Computed values

Within r2SCAN, a free-standing 0.65 nm diameter [001] nanowire of CuAl2 (space group I4/mcm) (11 atoms per repeat, as Al7Cu4) (remark: partly reconstructed from the ideal cut) is found to have a mean relative bond-length change Δd/d_0 on relaxing the ideal bulk-truncated structure of -2.4 % and a maximum internuclear distance across the wire of 5.8 Å.